When neutral Hg on the Zn site (HgZn) (site 1 of 2) in Zn2Hg3S5 [Cm] (30-atom host supercell) is calculated with DFT (PBEsol), the average outward relaxation of the first-neighbor shell around the defect is 0.175 Å and the largest atomic shift in the host crystal is 0.176 Å.